Mg2CdZnSe4 (C2/m) / r²SCAN / average distance from Se to its 6 nearest neighbors 2.748 angstrom